(0001)-oriented wurtzite Al₀.₆₇Sc₀.₃₃N sandwiched between bottom Pt(111) and top Pd(111) in short circuit (8 cation planes thick, ordered alloy with zigzag chains of the rarer cation, fcc Pt and fcc Pd strained to fit the film, abrupt single-domain model, polarized toward the top interface, planes counted from the interface that the polarization points away from) was studied in r²SCAN+rVV10 (remark: not checked against measurements), where its Fermi-level density of states of cation layer 7 equals 0.011 per eV per cation and its Fermi-level density of states of cation layer 8 equals 0.018 per eV per cation.

a shorted metal/Zn₀.₆₇Mg₀.₃₃O/metal structure ((0001)-oriented wurtzite film, Hf(0001) electrodes) (8 cation planes thick, ordered alloy with zigzag chains of the rarer cation, hcp Hf strained to fit the film, single domain, planes counted from the interface that the polarization points away from) was studied in r²SCAN+rVV10 (remark: not checked against measurements; an interface reacted), where its Fermi-level density of states of cation layer 7 equals 0.043 per eV per cation and its Fermi-level density of states of cation layer 8 equals 0.096 per eV per cation.

Within r²SCAN+rVV10, a shorted capacitor of polar (Pca21) Hf0.5Zr0.5O2 (001) between Mo(110) electrodes (8 cation planes thick, ordered alloy, bcc Mo strained to fit the film, abrupt single-domain model, polarization counted from cubic fluorite, with Sr in place of all the outermost cations and 1 O removed for each outermost cation at its top interface, polarized away from the top interface, planes counted from the interface that the polarization points away from) (remark: not checked against measurements) is found to have a Fermi-level density of states of cation layer 7 of 0.0089 per eV per cation and a Fermi-level density of states of cation layer 8 of 0.18 per eV per cation.

Within r²SCAN+rVV10, a wurtzite Al₀.₆₇Sc₀.₃₃N(0001) film sandwiched between two W(110) electrodes under short-circuit boundary conditions (10 cation planes thick, ordered alloy with zigzag chains of the rarer cation, bcc W strained to fit the film, abrupt single-domain model, planes counted from the interface that the polarization points away from) (remark: not checked against measurements) is found to have a Fermi-level density of states of cation layer 7 of 0.00022 per eV per cation, a Fermi-level density of states of cation layer 8 of 0.0011 per eV per cation, a Fermi-level density of states of cation layer 9 of 0.0089 per eV per cation and a Fermi-level density of states of cation layer 10 of 0.042 per eV per cation.